Calculated properties

InGaZnO4 with an amorphous structure, Zn atom (bonded to 5 O; 3.80 Å from the defect) at an O vacancy (charge 0; the missing O was bonded to 1 In, 1 Ga and 1 Zn; nearest metals In at 1.6 Å, Ga at 1.6 Å, Zn at 2.7 Å, Zn at 3.1 Å and Ga at 3.4 Å) by LAK on r2SCAN geometries (remark: such values missed their lab check; a learned potential made the glass) → ⁶⁷Zn quadrupolar coupling constant C_Q 12.1 MHz
a-In–Ga–Zn–O with cation ratio In:Ga:Zn = 4:2:3, Zn atom (bonded to 4 O at 1.89 to 2.07 Å), quenched structure 3, no defects by LAK on r2SCAN geometries (remark: such values missed their lab check; a learned potential made the glass) → ⁶⁷Zn quadrupolar coupling constant C_Q -21.9 MHz